Simulation summary

Compound & System & Functional & Remark & Segregation energy from the film's middle (negative if favorable) [eV per Ti] \\
\hline
free-standing ZrO2 slab (parent phase: polar orthorhombic Pca21, orientation: (111), cation layers: 6) & polar axis c, with 1 × (OH⁻ added on the positive face and H⁺ added on the negative face), doped with 1 Ti for Zr per 46 Å² cell, dopants in the outermost cation layer at the polarization's negative face & r2SCAN on r2SCAN+rVV10 geometries & the same calculation in r2SCAN+rVV10 missed its lab check & -0.237 \\